Simulation summary

Crystal & Space group & Case & Method & Remark & Defect formation enthalpy ΔH_f [eV] \\
\hline
Al3 Cu1 La2 Zn4 & P-4m2 & neutral antisite Cu on the Al sublattice (5-fold site), 30-atom cell, from the pure elements & HSE06 & doubtful: it includes the strain energy of another functional's geometry & 0.60 \\
Al2 Cu2 Ir1 Ni1 Ti2 & P-4m2 & neutral antisite Ni on the Cu sublattice (site 2 of 2), 32-atom cell, from the pure elements & HSE06 & doubtful: it includes the strain energy of another functional's geometry & -0.51 \\
Al4 C6 Hf2 Zr1 & R-3m & neutral antisite Zr on the Hf sublattice, 52-atom cell, from the pure elements & r2SCAN & - & 0.12 \\
CaSn2Sb & P4/mmm & neutral O interstitial, 32-atom cell, from the pure elements & MACE-MPA-0 (machine-learned potential) & - & -2.27 \\
ordered CdS0.25Se0.75 & P3m1 & neutral vacant S site (site 1 of 2), 48-atom cell, from the pure elements & HSE06 & - & 3.16 \\
Mo1 Ni3 Pt3 & P6_3/m & neutral vacant Mo site, 28-atom cell, from the pure elements & optPBE-vdW & doubtful: it includes the strain energy of another functional's geometry & 1.80 \\
NaLa2FeO6 & R-3 & neutral Fe-on-La antisite, 30-atom cell, from the pure elements & r2SCAN+rVV10 & - & 6.98 \\
Cu3 In1 O2 & Pccm & neutral vacant O site, 24-atom cell, from the pure elements & MACE-MPA-0 (machine-learned potential) & - & 2.36 \\
Rb2Ti6O13 & C2/m & neutral Ti vacancy (site 1 of 3), 42-atom cell, from the pure elements & r2SCAN & - & 13.68 \\
Sn1 Ti8 & I4/mmm & neutral vacant Ti site (next to 1 Sn and 11 Ti), 27-atom cell, Sn-rich & r2SCAN & - & 2.45 \\
LaCuPdSb2 & P4/nmm & neutral Sb vacancy (4-fold site), 40-atom cell, from the pure elements & r2SCAN+D3(BJ) & - & 0.74 \\
Ga2 Ge1 O6 Zn1 & P-3m1 & neutral antisite Ge on the Ga sublattice, 40-atom cell, from the pure elements & LDA & doubtful: it includes the strain energy of another functional's geometry & 1.64 \\
Ag1 Ge4 Ir3 La2 & C222 & neutral native La interstitial, 30-atom cell, from the pure elements & BEEF-vdW & doubtful: it includes the strain energy of another functional's geometry & 4.46 \\
In1 Pt3 & C2/m & neutral vacant Pt site (site 1 of 3), 32-atom cell, In-rich & BLYP & doubtful: it includes the strain energy of another functional's geometry & -0.58 \\
Al3 Co1 & P-1 & neutral vacant Al site (site 5 of 7), 32-atom cell, Co-rich & PET-OMat-S (machine-learned potential) & - & 0.55 \\
Au1 Ni1 V2 & P4/mmm & neutral antisite vanadium on the Au sublattice, 32-atom cell, from the pure elements & HSE06 & doubtful: it includes the strain energy of another functional's geometry & 0.31 \\
InSb-I & - & neutral vacant Sb site, 32-atom cell, Sb-rich & r2SCAN & - & 2.95 \\
In4 Mg4 Sn1 & I4/mmm & neutral native Mg interstitial, 27-atom cell, from the pure elements & PBEsol & - & 1.99 \\
Ge1 S2 Se4 Sn2 & P3m1 & neutral F interstitial defect, 36-atom cell, from the pure elements & rVV10 & doubtful: the cells may differ in a second way, such as a distortion that only some of them made, so their differences needn't come from the stated change & -3.13 \\
CuZnCr4S8 & I-4m2 & neutral Cr vacancy, 28-atom cell, from the pure elements & SevenNet-l3i5 (machine-learned potential) & - & 3.87 \\
ordered CdSn0.5Ge0.5As2 & I-4 & neutral vacant Cd site (site 1 of 2), 32-atom cell, from the pure elements & PBEsol & doubtful & 1.94 \\
ordered ZnSe0.6Te0.4 & R3m & neutral native Te interstitial, 40-atom cell, from the pure elements & HSE06 & doubtful: it includes the strain energy of another functional's geometry & 3.11 \\
Cd7 S1 Te6 & R3m & neutral vacant Te site (site 5 of 6), 42-atom cell, from the pure elements & HSE06 & doubtful: it includes the strain energy of another functional's geometry & 2.83 \\
Hf3ZrSe3Te5 & P3m1 & neutral Hf interstitial, 48-atom cell, from the pure elements & rVV10 & - & 0.00 \\